{"compound": "Hf3Co2Si2Ge", "space_group": "Cmc2_1", "method": "SevenNet-0 (machine-learned potential)", "shear modulus (VRH average) [GPa]": 44.82, "Hill Young's modulus E_H [GPa]": 123.3, "highest phonon frequency at q = 0 for the cell used in the calculation [cm⁻¹]": 377.9, "E_mix (ref. Hf3Co2Si3 and Hf3Co2Ge3, both Cmcm) [meV atom⁻¹]": 8.234, "Voigt-Reuss-Hill Poisson ratio ν_VRH": 0.376, "speed of sound (longitudinal, polycrystalline) [km s⁻¹]": 4.643}
{"compound": "PdAu2Ag5", "space_group": "Pbam", "method": "EAM (force field)", "shear modulus (VRH average) [GPa]": 36.13, "Hill Young's modulus E_H [GPa]": 99.01, "Voigt-Reuss-Hill Poisson ratio ν_VRH": 0.370}
{"compound": "SrSn2O3", "space_group": "Cmcm", "method": "MACE-MPA-0 (machine-learned potential)", "shear modulus (VRH average) [GPa]": 24.71, "Hill Young's modulus E_H [GPa]": 61.66, "highest phonon frequency at q = 0 for the cell used in the calculation [cm⁻¹]": 538.2, "Voigt-Reuss-Hill Poisson ratio ν_VRH": 0.248, "speed of sound (longitudinal, polycrystalline) [km s⁻¹]": 3.724, "aggregate shear-wave velocity V_S [km s⁻¹]": 2.157}
{"compound": "NbW3Mo2", "space_group": "P4/mmm", "method": "PET-OMat-S (machine-learned potential)", "shear modulus (VRH average) [GPa]": 114.6, "Hill Young's modulus E_H [GPa]": 299.6, "C11 [GPa]": 444.9, "C12 [GPa]": 169.2, "C13 [GPa]": 165.9, "C33 [GPa]": 440.3}
{"compound": "BaSn2Ge2", "space_group": "I4/mmm", "method": "PET-OMat-S (machine-learned potential)", "shear modulus (VRH average) [GPa]": 6.26, "Hill Young's modulus E_H [GPa]": 17.97, "C11 [GPa]": 50.99, "C12 [GPa]": 40.70, "C13 [GPa]": 43.05, "C33 [GPa]": 72.06}
{"compound": "Rh3Ni", "space_group": "Fmmm", "method": "PET-OMat-S (machine-learned potential)", "shear modulus (VRH average) [GPa]": 121.2, "Hill Young's modulus E_H [GPa]": 310.3, "C11 [GPa]": 344.6, "C12 [GPa]": 183.2, "C13 [GPa]": 177.1, "C33 [GPa]": 348.4}
{"compound": "Sr4AgAu3Bi4", "space_group": "P-43m", "method": "r2SCAN", "shear modulus (VRH average) [GPa]": 17.92, "Hill Young's modulus E_H [GPa]": 47.77, "E_mix (ref. SrAuBi and SrAgBi, both F-43m) [meV atom⁻¹]": 2.271, "Voigt-Reuss-Hill Poisson ratio ν_VRH": 0.333, "speed of sound (longitudinal, polycrystalline) [km s⁻¹]": 2.885, "aggregate shear-wave velocity V_S [km s⁻¹]": 1.445}
{"compound": "GdCuO3", "space_group": "Pnma", "method": "PBEsol", "shear modulus (VRH average) [GPa]": 55.96, "Hill Young's modulus E_H [GPa]": 146.6, "max. atomic spin moment m_s [μB]": 6.868, "Voigt-Reuss-Hill Poisson ratio ν_VRH": 0.310, "speed of sound (longitudinal, polycrystalline) [km s⁻¹]": 5.092, "aggregate shear-wave velocity V_S [km s⁻¹]": 2.673}
{"compound": "LiMnPt2Sn2", "space_group": "P-4m2", "method": "SevenNet-l3i5 (machine-learned potential)", "shear modulus (VRH average) [GPa]": 18.43, "Hill Young's modulus E_H [GPa]": 51.62, "E_mix (ref. LiPtSn and MnPtSn, both F-43m) [meV atom⁻¹]": 15.54, "Voigt-Reuss-Hill Poisson ratio ν_VRH": 0.400, "speed of sound (longitudinal, polycrystalline) [km s⁻¹]": 3.411, "aggregate shear-wave velocity V_S [km s⁻¹]": 1.391}
{"compound": "LiNbCoAl", "space_group": "F-43m", "method": "r2SCAN", "shear modulus (VRH average) [GPa]": 101.9, "Hill Young's modulus E_H [GPa]": 250.6, "C11 [GPa]": 267.6, "C12 [GPa]": 98.46, "C44 [GPa]": 115.4, "Voigt-Reuss-Hill Poisson ratio ν_VRH": 0.230}
{"compound": "CdZn5Se4Te2", "space_group": "P31m", "method": "r2SCAN", "shear modulus (VRH average) [GPa]": 25.43, "Hill Young's modulus E_H [GPa]": 66.45, "C11 [GPa]": 93.26, "C12 [GPa]": 43.29, "C13 [GPa]": 32.77, "C33 [GPa]": 111.3}
{"compound": "In2Al2PSb2As", "space_group": "Cmm2", "method": "HSE06", "shear modulus (VRH average) [GPa]": 32.68, "Hill Young's modulus E_H [GPa]": 82.98, "E_mix (ref. In2Al2PAs3 and In2Al2PSb3, both Cmm2) [meV atom⁻¹]": 18.39, "Voigt-Reuss-Hill Poisson ratio ν_VRH": 0.270, "Vickers hardness H_V from an empirical formula [GPa]": 4.934, "speed of sound (longitudinal, polycrystalline) [km s⁻¹]": 4.688}
{"compound": "Ti3Ni4Ge2SnSi", "space_group": "Imm2", "method": "SevenNet-l3i5 (machine-learned potential)", "shear modulus (VRH average) [GPa]": 30.59, "Hill Young's modulus E_H [GPa]": 86.18, "highest phonon frequency at q = 0 for the cell used in the calculation [cm⁻¹]": 372.6, "Voigt-Reuss-Hill Poisson ratio ν_VRH": 0.409, "speed of sound (longitudinal, polycrystalline) [km s⁻¹]": 5.332, "aggregate shear-wave velocity V_S [km s⁻¹]": 2.095}
{"compound": "Sc2BiS", "space_group": "C2/m", "method": "PET-MAD-S 1.6 (machine-learned potential)", "shear modulus (VRH average) [GPa]": 47.30, "Hill Young's modulus E_H [GPa]": 118.2, "Voigt-Reuss-Hill Poisson ratio ν_VRH": 0.249, "speed of sound (longitudinal, polycrystalline) [km s⁻¹]": 4.729, "aggregate shear-wave velocity V_S [km s⁻¹]": 2.733, "θ_D^el [K]": 323.9}
{"compound": "BaAgSbSe3", "space_group": "P2_1/m", "method": "PBEsol", "shear modulus (VRH average) [GPa]": 20.90, "Hill Young's modulus E_H [GPa]": 53.33, "Voigt-Reuss-Hill Poisson ratio ν_VRH": 0.276, "speed of sound (longitudinal, polycrystalline) [km s⁻¹]": 3.311, "aggregate shear-wave velocity V_S [km s⁻¹]": 1.842}
{"compound": "HfTa4Nb5", "space_group": "P4/mmm", "method": "PET-OMat-S (machine-learned potential)", "shear modulus (VRH average) [GPa]": 19.28, "Hill Young's modulus E_H [GPa]": 55.56, "C11 [GPa]": 202.6, "C12 [GPa]": 134.3, "C13 [GPa]": 135.0, "C33 [GPa]": 204.5}
{"compound": "La4CuPdSn8", "space_group": "Cm", "method": "MACE-MPA-0 (machine-learned potential)", "shear modulus (VRH average) [GPa]": 32.83, "Hill Young's modulus E_H [GPa]": 83.88, "highest phonon frequency at q = 0 for the cell used in the calculation [cm⁻¹]": 218.4, "E_mix (ref. La2CuSn4 and La2PdSn4, both Amm2) [meV atom⁻¹]": -0.359, "Voigt-Reuss-Hill Poisson ratio ν_VRH": 0.277, "speed of sound (longitudinal, polycrystalline) [km s⁻¹]": 3.822}
{"compound": "Ca3HfZr2N6", "space_group": "C2/m", "method": "PET-OMat-S (machine-learned potential)", "shear modulus (VRH average) [GPa]": 123.1, "Hill Young's modulus E_H [GPa]": 293.7, "Voigt-Reuss-Hill Poisson ratio ν_VRH": 0.193, "speed of sound (longitudinal, polycrystalline) [km s⁻¹]": 7.426, "aggregate shear-wave velocity V_S [km s⁻¹]": 4.580, "θ_D^el [K]": 634.4}
{"compound": "Sc5GeS5", "space_group": "C2/m", "method": "PET-OMAD-S (machine-learned potential)", "shear modulus (VRH average) [GPa]": 52.13, "Hill Young's modulus E_H [GPa]": 128.3, "highest phonon frequency at q = 0 for the cell used in the calculation [cm⁻¹]": 314.1, "Voigt-Reuss-Hill Poisson ratio ν_VRH": 0.231, "speed of sound (longitudinal, polycrystalline) [km s⁻¹]": 6.428, "aggregate shear-wave velocity V_S [km s⁻¹]": 3.803}
{"compound": "MgRh2Al", "space_group": "P4/mmm", "method": "PET-OMAD-S (machine-learned potential)", "shear modulus (VRH average) [GPa]": 85.44, "Hill Young's modulus E_H [GPa]": 215.5, "C11 [GPa]": 272.2, "C12 [GPa]": 101.2, "C13 [GPa]": 96.14, "C33 [GPa]": 226.4}
{"compound": "Zn2SnGeS6", "space_group": "R3", "method": "PET-MAD-S 1.6+D3(BJ) (machine-learned potential)", "shear modulus (VRH average) [GPa]": 16.41, "Hill Young's modulus E_H [GPa]": 44.21, "highest phonon frequency at q = 0 for the cell used in the calculation [cm⁻¹]": 377.5, "E_mix (ref. ZnGeS3 and ZnSnS3, both R-3) [meV atom⁻¹]": 7.161, "Voigt-Reuss-Hill Poisson ratio ν_VRH": 0.347}
{"compound": "BaSrSi", "space_group": "F-43m", "method": "MACE-MPA-0+D3(BJ) (machine-learned potential)", "shear modulus (VRH average) [GPa]": 16.71, "Hill Young's modulus E_H [GPa]": 42.47, "C11 [GPa]": 64.43, "C12 [GPa]": 14.05, "C44 [GPa]": 12.63, "Voigt-Reuss-Hill Poisson ratio ν_VRH": 0.271}
{"compound": "NaLi2Au3C6", "space_group": "R32", "method": "PBEsol", "shear modulus (VRH average) [GPa]": 20.29, "Hill Young's modulus E_H [GPa]": 51.74, "highest phonon frequency at q = 0 for the cell used in the calculation [cm⁻¹]": 1995, "E_mix (ref. LiAuC2 and NaAuC2, both P-6m2) [meV atom⁻¹]": 1.190, "Voigt-Reuss-Hill Poisson ratio ν_VRH": 0.275}
{"compound": "La4Ag3Au", "space_group": "Pm", "method": "SevenNet-l3i5 (machine-learned potential)", "shear modulus (VRH average) [GPa]": 9.16, "Hill Young's modulus E_H [GPa]": 25.95, "highest phonon frequency at q = 0 for the cell used in the calculation [cm⁻¹]": 107.7, "E_mix (ref. LaAu and LaAg, both Pnma) [meV atom⁻¹]": 3.260, "Voigt-Reuss-Hill Poisson ratio ν_VRH": 0.416, "speed of sound (longitudinal, polycrystalline) [km s⁻¹]": 2.879}
{"compound": "Y3Sc2InN6", "space_group": "Pmm2", "method": "SevenNet-l3i5 (machine-learned potential)", "shear modulus (VRH average) [GPa]": 98.81, "Hill Young's modulus E_H [GPa]": 247.3, "highest phonon frequency at q = 0 for the cell used in the calculation [cm⁻¹]": 567.9, "E_mix (ref. YScN2 and YInN2, both Pmmm) [meV atom⁻¹]": 8.194, "Voigt-Reuss-Hill Poisson ratio ν_VRH": 0.251, "speed of sound (longitudinal, polycrystalline) [km s⁻¹]": 7.226}
{"compound": "AgCu9", "space_group": "P4/mmm", "method": "MEAM (force field)", "shear modulus (VRH average) [GPa]": 53.37, "Hill Young's modulus E_H [GPa]": 142.2, "C11 [GPa]": 218.4, "C12 [GPa]": 84.28, "C13 [GPa]": 124.5, "C33 [GPa]": 169.0}
{"compound": "Au2Cu3InSn6", "space_group": "P-3m1", "method": "PET-OMat-S (machine-learned potential)", "shear modulus (VRH average) [GPa]": 18.13, "Hill Young's modulus E_H [GPa]": 49.82, "C11 [GPa]": 87.04, "C12 [GPa]": 55.52, "C13 [GPa]": 53.69, "C33 [GPa]": 92.61}
{"compound": "L12 Fe3Ni", "method": "EAM (force field)", "shear modulus (VRH average) [GPa]": 83.72, "Hill Young's modulus E_H [GPa]": 221.3, "ΔH_mix from the Fm-3m end members Ni and Fe [meV atom⁻¹]": -67.81, "Voigt-Reuss-Hill Poisson ratio ν_VRH": 0.322, "speed of sound (longitudinal, polycrystalline) [km s⁻¹]": 5.986, "aggregate shear-wave velocity V_S [km s⁻¹]": 3.067}
{"compound": "Ti2TaZn6", "space_group": "P6/mmm", "method": "PET-MAD-S 1.6 (machine-learned potential)", "shear modulus (VRH average) [GPa]": 58.54, "Hill Young's modulus E_H [GPa]": 148.2, "C11 [GPa]": 190.1, "C12 [GPa]": 51.73, "C13 [GPa]": 76.60, "C33 [GPa]": 158.1}
{"compound": "Li8Ba2BiSb3", "space_group": "Pm", "method": "PET-OMAD-S+D3(BJ) (machine-learned potential)", "shear modulus (VRH average) [GPa]": 24.35, "Hill Young's modulus E_H [GPa]": 58.41, "highest phonon frequency at q = 0 for the cell used in the calculation [cm⁻¹]": 410.7, "E_mix (ref. Li4BaBi2 and Li4BaSb2, both R-3m) [meV atom⁻¹]": 0.669, "Voigt-Reuss-Hill Poisson ratio ν_VRH": 0.199, "speed of sound (longitudinal, polycrystalline) [km s⁻¹]": 3.695}
{"compound": "Li2Y2IBr7", "space_group": "Cm", "method": "PET-MAD-S 1.6+D3(BJ) (machine-learned potential)", "shear modulus (VRH average) [GPa]": 8.51, "Hill Young's modulus E_H [GPa]": 21.33, "highest phonon frequency at q = 0 for the cell used in the calculation [cm⁻¹]": 284.0, "E_mix (ref. LiYI4 and LiYBr4, both P2/m) [meV atom⁻¹]": 3.398, "Voigt-Reuss-Hill Poisson ratio ν_VRH": 0.253}
{"compound": "LaPdGe2Si", "space_group": "I4mm", "method": "PET-OMAD-S (machine-learned potential)", "shear modulus (VRH average) [GPa]": 35.59, "Hill Young's modulus E_H [GPa]": 95.29, "C11 [GPa]": 135.8, "C12 [GPa]": 80.15, "C13 [GPa]": 75.06, "C33 [GPa]": 154.1}